Simulation summary

Q: What does rev-vdW-DF2 give for OH* on Ir(111) at an acac precoverage of 3.1 nm⁻² (1.61 nm² cell, acac: acetylacetonate) (remark: the layer rearranges into a lower form than its reference; an adsorbed state may be short-lived; the layer has a lower arrangement that the search missed; the search may have missed a lower arrangement of the layer)?
A: The shortest bond from adsorbate O to surface Ir is 1.98 Å and the O-H bond length within the adsorbate is 0.99 Å.

Task: estimate the rev-vdW-DF2 result for CCHCHCC* on Al/Ru-terminated RuAl(110).
Answer: shortest bond from adsorbate C to surface Al 1.98 Å, shortest bond from adsorbate C to surface Ru 1.96 Å, longest C-C bond length within the adsorbate 1.45 Å and C-H bond length within the adsorbate 1.09 Å

Q: What does r2SCAN+rVV10 give for a shorted capacitor of wurtzite Al0.67Sc0.33N (0001) between Ta-ended TaN(111) electrodes (8 cation planes thick, ordered alloy with zigzag chains of the rarer cation, rock-salt TaN strained to fit the film, abrupt single-domain model, polarized from bottom to top, with one N moved from the film's outermost layer into the electrode at the top interface, one per 55 Å², neutral cell, planes counted from the interface that the polarization points away from) (remark: not checked against measurements; the electrode is strained by up to 5.4%; an electrode reconstructed; the defect may be spread over several sites)?
A: The out-of-plane polar cation-anion offset in cation plane 7 is 0.49 Å and the out-of-plane polar cation-anion offset in cation plane 8 is 0.47 Å.

Q: What does r2SCAN give for zirconium at the Σ13 (510)[001] symmetric tilt boundary of body-centered cubic Mo (substitutional at the most open Mo site, one solute per 0.76 nm²) (remark: this method missed its lab check)?
A: The segregation energy from a substitutional site in bulk Mo (negative if bound) is -1.27 eV.

Q: What does r2SCAN give for Cr at an interstitial site (Cr_i) in rhombohedral yttrium oxyfluoride (remark: a lower state may be missing)?
A: The local moment on the Cr atom (charge 0, in its PAW sphere) is 1.76 μB and the local moment on the Cr atom (charge -1, in its PAW sphere) is 1.77 μB.

Q: What does r2SCAN+rVV10 give for the etch step (*Ge)2(*GeF)GeF + H(g) → (*Ge)2GeHF + *GeF• (H• breaking the Ge-Ge dimer bond) on (2×1)-reconstructed Ge(100) surface with each dimer atom capped by a single F (cell area 1.28 nm²)?
A: The zero-point correction to the reaction energy (from the separated reactants to the product) is 0.19 eV.

Task: estimate the optB88-vdW//rev-vdW-DF2 result for SiCl4 on Si-terminated C54 TiSi2(111) with 8.8 preadsorbed Br atoms per nm² (supercell area of 1.36 nm²) (remark: the same calculation in rev-vdW-DF2 missed its lab check on clean surfaces; the surface itself rearranges; the layer has a lower arrangement that the search missed; may include a further rebuilding of the surface; the layer is metastable).
Answer: adsorption energy (negative if bound) -0.55 eV and change in adsorption energy from the clean surface (positive if weaker) -0.06 eV

Task: estimate the RPBE on rescaled rev-vdW-DF2 geometries result for O diffusion into the Ni/Si-terminated NiSi(010) surface (axes b < a < c, the most weakly bound atom of an adsorbed layer of 5.2 O atoms/nm² (3 per cell), with the others left on the surface, from its most stable site up to 2.15 Å deep to that 2.15 to 4.3 Å deep) (remark: not checked against measurements; a whole plane shifted sideways, so it may depend on the slab's size; metastable, as a structure with a displaced host atom lies lower; the saddle leads to a state with a displaced host atom; not the effective barrier, as the route passes a lower minimum that would trap the atom).
Answer: energy of the saddle point relative to the starting site (without zero-point energy) 1.63 eV

Task: estimate the rev-vdW-DF2 result for AlH3 adsorbed on Al-terminated Al3Ta(110) precovered with 17.9 Ta per nm² (1.4 nm² cell) (remark: this method missed its lab check on clean surfaces; an adsorbed state may be short-lived).
Answer: adsorption energy (negative if bound) -3.89 eV and change in adsorption energy from the clean surface (positive if weaker) -1.74 eV

Q: What does LAK on r2SCAN geometries give for SiGe (F-43m) with O on 1.56% of the Si sites (3.7×10²⁰ cm⁻³) (ordered alloy, periodic array of neutral dopants, at the undoped r2SCAN lattice, site symmetry 3m, no spin-orbit coupling) (remark: not checked against measurements; another form is close in energy, and other methods may prefer it; one dopant per cell can't show mixed charge states)?
A: The number of free carriers per dopant in the host's bands is 0.00.

Q: What does r2SCAN+rVV10 give for the ligand transfer Cl* + BBr3 → Br* + BClBr2, which hands Br to a top Ni atom (originally bonded to 5 Cl) on NiCl2(10-14) (1.44 nm² cell) (remark: this method missed its lab check on barriers; a lower path may exist; the saddle may be that of another motion)?
A: The activation barrier (from the adsorbed state) is 1.56 eV, the transition-state energy (relative to the separated reactants) is 0.66 eV, the reverse barrier (from an intermediate) is 1.47 eV and the overall barrier (largest rise from any state to a later one, desorption included) is 1.56 eV.

Task: estimate the PBEsol on r2SCAN geometries result for Cu diffusing by the vacancy mechanism in tetragonal intermetallic Ru2Al3 (I4/mmm, No. 139) (substitutional on the Ru site, paired with a Ru vacancy, chemical potentials limited by the elemental phases or spontaneous vacancy formation, competing compounds neglected) (remark: the same calculation in r2SCAN missed its lab check; an upper bound; diffusion in real samples may be far faster).
Answer: activation energy of diffusion with equilibrium vacancies (Ru-rich) 5.39 eV and activation energy of diffusion with equilibrium vacancies (Al-rich) 3.72 eV

Task: estimate the PBEsol (partly with r2SCAN force constants) + T-matrix and Boltzmann transport result for Ta at an interstitial site (Ta_i) in 4H-silicon carbide (P63mc, No. 186) (4H host, 1×10²⁰ defects per cm³ in charge state +3, scattering by free electrons and holes omitted) (remark: the same calculation in r2SCAN missed its lab check on dopants that give free carriers; the defect's scattering is probably a little low; from a small supercell, whose images affect the defect strongly).
Answer: mean phonon-defect scattering rate from the force-constant change alone (2 THz) 0.45 ns⁻¹, mean phonon-defect scattering rate from the force-constant change alone (3 THz) 2.9 ns⁻¹, mean phonon-defect scattering rate from the force-constant change alone (4 THz) 13 ns⁻¹, mean phonon-defect scattering rate from the force-constant change alone (6 THz) 120 ns⁻¹, mean phonon-defect scattering rate from the force-constant change alone (8 THz) 170 ns⁻¹ and mean phonon-defect scattering rate from the force-constant change alone (12 THz) 210 ns⁻¹

Task: estimate the r2SCAN-D4/SMD//B3LYP-D4 with 12 explicit outer waters result for the formation of neutral [Ce(HPO4)(H2PO4)(H2O)4] from [Ce(H2PO4)2(H2O)6]⁺ in aqueous solution with release of H⁺ and 2 H2O (ligand, in any protonation state: phosphate) (remark: the same calculation in ωB97M-V/SMD missed its lab check; the method's mean absolute error on like measurements is 2.6 log units; Ce's f orbital was held fixed, which can move it by several kJ/mol).
Answer: pKa at 25 °C 8.3

Task: estimate the r2SCAN result for an Al vacancy near the interface of SiO2 on the polar faces of Al0.25Ga0.75N (depth 3.1 Å into Al0.25Ga0.75N from interface 1 (metal-face Al0.25Ga0.75N(0001)/SiO2 interface), bonded to 4 N) (remark: one site in one model; includes a wider rearrangement of the stack; not converged with the cell's size; the same calculation in HSE06 missed its lab check).
Answer: transition level above valence band of Al0.25Ga0.75N (-2/-3) 1.67 eV

Q: What does r2SCAN give for V solute in tetragonal niobium nitride Nb4N3 (I4/mmm, No. 139) (Δμ_i ≤ 0 and vacancy E_f ≥ 0 as the only bounds on the rich limits, no limits from other compounds) (remark: this method missed its lab check)?
A: The equilibrium activation energy of diffusion by Nb vacancies, from its most stable site (Nb-rich) is 4.95 eV and the equilibrium activation energy of diffusion by Nb vacancies, from its most stable site (N-rich) is 3.32 eV.